First-principles data

## In3Ga3Sb2As3P [Cm]
PET-MAD-S 1.6 (machine-learned potential) results
mean atomic volume: 27.0 Å³/atom

## thortveitite-type In2Si2O7, -0.8% uniaxial strain along [010]
r2SCANh results
calculated minimum direct energy gap: 4.589 eV

## Ti3GaC2 [P63/mmc]
PBEsol results
frequency of the lowest Γ-point optical mode (negative values denote imaginary frequencies): 77.04 cm^-1
ab-plane electron-phonon resistivity at 300 K: 12.70 μΩ·cm
e-ph resistivity at 300 K (I ∥ c): 67.48 μΩ·cm
electron-phonon coupling strength λ: 0.219
mean free path le of conduction electrons at 300 K: 10.56 nm

## rutile IrO2
r2SCAN+D3(BJ) results
N(E) within ~0.4 eV of EF: 0.461 states/eV per atom
direction-averaged Drude plasma frequency: 3.930 eV
ωp (basal plane): 4.257 eV
Drude ħω_p (c-axis component): 3.178 eV
⟨ρλ⟩ (orientational average): 11.98 10⁻¹⁶ Ω m²
product of resistivity and electron mean free path in the ab plane: 10.63 10⁻¹⁶ Ω m²

## ordered K0.5Na0.5MgBi [P4mm]
LDA results
remark: doubtful: the gap is so narrow that the bands may be inverted
average electron effective mass: 0.03 m_e

## La2IrAg [R3m]
r2SCAN results
formation energy per atom: -0.55 eV/atom

## La2C2SO [Cm]
r2SCAN results
mass density: 4.588 g/cc
average nearest-neighbour interatomic distance: 2.126 Å
average distance from O to its 4 nearest neighbors: 2.574 Å
average distance from S to its 4 nearest neighbors: 2.852 Å

## ZrAu2 [I4/mmm]
LDA results
bulk modulus B: 182 GPa

## ordered ZnS0.5Se0.5 [P3m1], +0.75% uniaxial strain along [0001]
Stillinger-Weber (force field) results
mean atomic volume: 21.5 Å³/atom

## γ-CuTi-type TiAg, +1.6% uniaxial strain along [110]
BEEF-vdW results
calculated band-gap energy: 0.00 eV

## ordered Sn0.8Si0.2S0.8Se1.2 [P3m1]
r2SCAN+D3(BJ) results
frequency of the lowest Γ-point optical mode (negative values denote imaginary frequencies): 13.26 cm^-1

## CaSO4 [I41/amd]
LDA results
formation energy per atom: -2.57 eV/atom
lab value: CaSO4 (insoluble anhydrite, Cmcm): formation enthalpy -1434.1 kJ/mol (298.15 K)